DFT results

Compound  Space group  Case  Method  Remark  Result  experimental value
trigonal PbSi₂C₂Sn  P3m1, no. 156  -  LDA  doubtful: it includes the strain energy of another functional's geometry  E_f 0.07 eV per atom  -
orthorhombic Al₃B₅N₈  Amm2, no. 38  -  MACE-MPA-0+D3(BJ) (machine-learned potential)  without LO-TO splitting  maximum zone-center phonon frequency (no LO-TO splitting) 1230 cm^-1  -
tetragonal LaBi₂O₄Cl  P4/mmm, no. 123  cell parameters taken from YBi₂O₄Cl  PBEsol  -  B_0 102 GPa  -
tetragonal Ba₃HfPb₂O₉  P4/mmm, no. 123  -  MACE-MPA-0 (machine-learned potential)  without LO-TO splitting  maximum zone-center phonon frequency (no LO-TO splitting) 651 cm^-1  -
monoclinic Mg₃SnZn₂O₆  Cm, no. 8  -  PBEsol  -  calculated VBM–CBM gap 1.08 eV  -
InGaN2  P3m1  -  PET-OMAD-S+D3(BJ) (machine-learned potential)  -  mean atomic volume 13.2 Å^3/atom  -
rhombohedral Ti₃V₃GaGe  R3, no. 146  -  PET-OMAD-S (machine-learned potential)  -  B_0 137 GPa  -
monoclinic ordered Si₀.₅Ge₀.₁₂₅Sn₀.₃₇₅  P2, no. 3  uniaxially strained by +3% along [010]  LDA  -  density of states within about 0.2 eV of the Fermi energy 0.053 states/eV per atom  -
trigonal Ga₅AlP₆  P3m1, no. 156  -  PET-MAD-S 1.6 (machine-learned potential)  -  mean atomic volume 20.3 Å^3/atom  -
rhombohedral ordered Mg₀.₅Zn₀.₅O  R3m, no. 160  (0001)-plane biaxial strain: +1.6%  PBEsol  without LO-TO splitting  maximum zone-center phonon frequency (no LO-TO splitting) 531 cm^-1  -
B1 SiC  -  -  GFN1-xTB (tight binding)  -  calculated VBM–CBM gap 3.29 eV  SiC (4H, P63mc): band gap 3.27 eV
monoclinic ordered Ge₁.₅Si₁.₅N₄  C2, no. 5  -  PBEsol  doubtful  E_f -0.59 eV per atom  -